First-principles data

## H-terminated Si(110) except at the reaction site, reaction SnH4(g) → SnH3* + H* (dissociative adsorption) at two bonded surface atoms (bare Si and bare Si), slab model with a 1.25 nm² lateral cell
RPBE//r²SCAN+rVV10 results
remark: not checked against measurements
adsorption energy before reaction, E(adsorbed) − E(separated): -0.02 eV
reaction energy relative to the separated reactants: -1.94 eV

## amorphous SiO2 with 4.1 OH per nm², etch step (*O)2SiF2 + HBr(g) → (*O)SiBrF2 + *OH (HBr breaking the Si-O back bond; once the site has reacted with 1 HF), at the Si that starts bonded to F at 1.57, F at 1.58, O at 1.60 and O at 1.61 Å, whose 1.61 Å bond breaks, 1.45 nm² cell
rev-vdW-DF2//r²SCAN+rVV10 results
remark: not checked against measurements; one patch of a glass that a learned potential made; one site of one small amorphous model; the surface is metastable, as it has a lower form
E_ads = E(surface + reactant) − E(surface) − E(reactant): -0.40 eV
reaction energy from separated reactants to product: 0.01 eV
E(product) − E(separated reactants) at the best site found: -0.07 eV